Simulation summary

DFT (r2SCAN) predicts that Sc2RuGe (space group P4/mmm) has a Sc-site V$_{zz}$ of -0.34 ×10²¹ V/m², an EFG asymmetry parameter η at the Sc site of 0.00, a Sc quadrupolar coupling constant C$_Q$ (absolute value) of 1.80 MHz, a position of the highest-frequency peak in the scandium NQR spectrum of 0.385 MHz, a Ru-site V$_{zz}$ of 6.33 ×10²¹ V/m² and an EFG asymmetry parameter η at the Ru site of 0.00.
r2SCAN+rVV10 gives C14H18N4O2S2Si (space group C2) a Si-site V$_{zz}$ of 1.54 ×10²¹ V/m², an EFG asymmetry parameter η at the Si site of 0.49, an O-site V$_{zz}$ of 13.0 ×10²¹ V/m², an EFG asymmetry parameter η at the O site of 0.41, an O quadrupolar coupling constant C$_Q$ (absolute value) of 8.06 MHz and a position of the highest-frequency peak in the oxygen NQR spectrum of 2.34 MHz.
DFT (r2SCAN) predicts that TiIr$_3$Ga$_2$ (space group Cmmm) has a Ti-site V$_{zz}$ of 1.14 ×10²¹ V/m², an EFG asymmetry parameter η at the Ti site of 0.03, a Ti quadrupolar coupling constant C$_Q$ (absolute value) of 6.83 MHz and a position of the highest-frequency peak in the titanium NQR spectrum of 1.46 MHz.
DFT (r2SCAN) predicts that AgAsS (space group Pnma) has an Ag-site V$_{zz}$ of 3.64 ×10²¹ V/m², an EFG asymmetry parameter η at the Ag site of 0.88, an As-site V$_{zz}$ of -14.9 ×10²¹ V/m², an EFG asymmetry parameter η at the As site of 0.46, an As quadrupolar coupling constant C$_Q$ (absolute value) of 112 MHz and a position of the highest-frequency peak in the arsenic NQR spectrum of 57.8 MHz.
DFT (r2SCAN) gives ordered Sr$_{0.75}$Ca$_{0.25}$Sn$_3$ (space group P4/mmm) a Ca-site V$_{zz}$ of -0.33 ×10²¹ V/m², an EFG asymmetry parameter η at the Ca site of 0.00, a Ca quadrupolar coupling constant C$_Q$ (absolute value) of 0.329 MHz and a position of the highest-frequency peak in the calcium NQR spectrum of 0.071 MHz.
r2SCAN+U+rVV10 predicts that MnIn$_5$Br$_8$ (space group R3m) has a Mn-site V$_{zz}$ of -0.12 ×10²¹ V/m², an EFG asymmetry parameter η at the Mn site of 0.00, a Mn quadrupolar coupling constant C$_Q$ (absolute value) of 0.956 MHz and a position of the highest-frequency peak in the manganese NQR spectrum of 0.287 MHz.
DFT (r2SCAN) gives La3Mg2Pt3In (space group Amm2) a Mg-site V$_{zz}$ of 1.10 ×10²¹ V/m², an EFG asymmetry parameter η at the Mg site of 0.08, a Mg quadrupolar coupling constant C$_Q$ (absolute value) of 5.31 MHz, a position of the highest-frequency peak in the magnesium NQR spectrum of 1.59 MHz, an In-site V$_{zz}$ of -1.64 ×10²¹ V/m² and an EFG asymmetry parameter η at the In site of 0.15.
r2SCAN+rVV10 predicts that La$_6$AgTe$_5$ (space group C2/m) has an Ag-site V$_{zz}$ of -1.63 ×10²¹ V/m² and an EFG asymmetry parameter η at the Ag site of 0.89.
r2SCAN+rVV10 gives CsKPdBr$_4$ (space group Pmmm) a Cs-site V$_{zz}$ of -3.25 ×10²¹ V/m², an EFG asymmetry parameter η at the Cs site of 0.78, a Cs quadrupolar coupling constant C$_Q$ (absolute value) of 0.270 MHz, a position of the highest-frequency peak in the cesium NQR spectrum of 0.054 MHz, a K-site V$_{zz}$ of -0.64 ×10²¹ V/m² and an EFG asymmetry parameter η at the K site of 0.61.
DFT (r2SCAN) gives Y8AsP3Se4 (space group R-3m) an As-site V$_{zz}$ of 0.79 ×10²¹ V/m², an EFG asymmetry parameter η at the As site of 0.00, an As quadrupolar coupling constant C$_Q$ (absolute value) of 5.96 MHz, a position of the highest-frequency peak in the arsenic NQR spectrum of 2.98 MHz, a P-site V$_{zz}$ of 0.44 ×10²¹ V/m² and an EFG asymmetry parameter η at the P site of 0.32.
r2SCAN+U predicts that SrCaCrNbO6 (space group Pc) has a Sr-site V$_{zz}$ of -3.86 ×10²¹ V/m², an EFG asymmetry parameter η at the Sr site of 0.72, a Sr quadrupolar coupling constant C$_Q$ (absolute value) of 28.5 MHz, a position of the highest-frequency peak in the strontium NQR spectrum of 4.54 MHz, a Ca-site V$_{zz}$ of -1.79 ×10²¹ V/m² and an EFG asymmetry parameter η at the Ca site of 0.46.
DFT (r2SCAN) predicts that AcFePH (space group P4/nmm) has a H-site V$_{zz}$ of 0.07 ×10²¹ V/m², an EFG asymmetry parameter η at the H site of 0.00, a H quadrupolar coupling constant C$_Q$ (absolute value) of 0.0051 MHz and a position of the highest-frequency peak in the hydrogen NQR spectrum of 0.0038 MHz.
r2SCAN+rVV10 gives Fr$_3$KH$_4$ (space group Cmmm) a K-site V$_{zz}$ of 0.69 ×10²¹ V/m², an EFG asymmetry parameter η at the K site of 0.50, a K quadrupolar coupling constant C$_Q$ (absolute value) of 1.00 MHz and a position of the highest-frequency peak in the potassium NQR spectrum of 0.522 MHz.
DFT (r2SCAN) gives PtSn$_2$ (space group Pnnm) a Sn-site V$_{zz}$ of -15.1 ×10²¹ V/m² and an EFG asymmetry parameter η at the Sn site of 0.12.
r2SCAN+U gives MnPuO4(OH)2 (space group Cm) a Mn-site V$_{zz}$ of 4.85 ×10²¹ V/m², an EFG asymmetry parameter η at the Mn site of 0.08, a Mn quadrupolar coupling constant C$_Q$ (absolute value) of 38.7 MHz, a position of the highest-frequency peak in the manganese NQR spectrum of 11.6 MHz, a H-site V$_{zz}$ of 2.60 ×10²¹ V/m² and an EFG asymmetry parameter η at the H site of 0.18.
r2SCAN+rVV10 gives α-TcCl$_3$ a Tc-site V$_{zz}$ of 7.18 ×10²¹ V/m², an EFG asymmetry parameter η at the Tc site of 0.76, a Tc quadrupolar coupling constant C$_Q$ (absolute value) of 22.4 MHz and a position of the highest-frequency peak in the technetium NQR spectrum of 3.55 MHz.
DFT (r2SCAN) predicts that Zr6C2N (space group P42/mnm) has a C-site V$_{zz}$ of 0.55 ×10²¹ V/m², an EFG asymmetry parameter η at the C site of 0.28, a N-site V$_{zz}$ of -0.46 ×10²¹ V/m², an EFG asymmetry parameter η at the N site of 0.49, a N quadrupolar coupling constant C$_Q$ (absolute value) of 0.230 MHz and a position of the highest-frequency peak in the nitrogen NQR spectrum of 0.200 MHz.
DFT (r2SCAN) predicts that Na$_2$GeTeS$_4$ (space group I-4) has a S-site V$_{zz}$ of -14.7 ×10²¹ V/m², an EFG asymmetry parameter η at the S site of 0.92, a S quadrupolar coupling constant C$_Q$ (absolute value) of 24.6 MHz and a position of the highest-frequency peak in the sulfur NQR spectrum of 13.9 MHz.
DFT (r2SCAN) gives SrPdCuSn2 (space group I-4m2) a Sn-site V$_{zz}$ of 11.3 ×10²¹ V/m² and an EFG asymmetry parameter η at the Sn site of 0.11.
DFT (r2SCAN) gives Li$_2$SnF$_6$ (space group P-31m) a Li-site V$_{zz}$ of -0.039 ×10²¹ V/m², an EFG asymmetry parameter η at the Li site of 0.00, a Li quadrupolar coupling constant C$_Q$ (absolute value) of 0.037 MHz, a position of the highest-frequency peak in the lithium NQR spectrum of 0.019 MHz, a Sn-site V$_{zz}$ of -1.32 ×10²¹ V/m² and an EFG asymmetry parameter η at the Sn site of 0.00.
DFT (r2SCAN) predicts that Mg2GaSi (space group Amm2) has a Ga-site V$_{zz}$ of 3.11 ×10²¹ V/m², an EFG asymmetry parameter η at the Ga site of 0.95, a Ga quadrupolar coupling constant C$_Q$ (absolute value) of 12.9 MHz, a position of the highest-frequency peak in the gallium NQR spectrum of 7.35 MHz, a Si-site V$_{zz}$ of 0.62 ×10²¹ V/m² and an EFG asymmetry parameter η at the Si site of 0.69.
r2SCAN+rVV10 predicts that CmIBr$_2$ (space group C2/m) has an I-site V$_{zz}$ of -13.4 ×10²¹ V/m², an EFG asymmetry parameter η at the I site of 0.11, an I quadrupolar coupling constant C$_Q$ (absolute value) of 223 MHz, a position of the highest-frequency peak in the iodine NQR spectrum of 66.8 MHz, a Br-site V$_{zz}$ of -8.56 ×10²¹ V/m² and an EFG asymmetry parameter η at the Br site of 0.27.
DFT (r2SCAN) gives Pt2ScO6 (space group P-31m) a Sc-site V$_{zz}$ of -0.39 ×10²¹ V/m², an EFG asymmetry parameter η at the Sc site of 0.00, a Sc quadrupolar coupling constant C$_Q$ (absolute value) of 2.08 MHz, a position of the highest-frequency peak in the scandium NQR spectrum of 0.447 MHz, an O-site V$_{zz}$ of -12.1 ×10²¹ V/m² and an EFG asymmetry parameter η at the O site of 0.37.
DFT (r2SCAN) predicts that ScRh$_3$Ga$_2$ (space group Cmmm) has a Sc-site V$_{zz}$ of -0.36 ×10²¹ V/m², an EFG asymmetry parameter η at the Sc site of 0.36, a Sc quadrupolar coupling constant C$_Q$ (absolute value) of 1.94 MHz, a position of the highest-frequency peak in the scandium NQR spectrum of 0.410 MHz, a Ga-site V$_{zz}$ of 1.24 ×10²¹ V/m² and an EFG asymmetry parameter η at the Ga site of 0.53.